Calculated properties

[GGA-PBEsol] In₅N₂P₃ in Cm: cell volume per atom = 20.9 A^3/atom
[PET-OMat-S (machine-learned potential)] Mn₂Fe₄CoPd₅ in Pmm2 (remark: not the ground state): cell volume per atom = 13.8 A^3/atom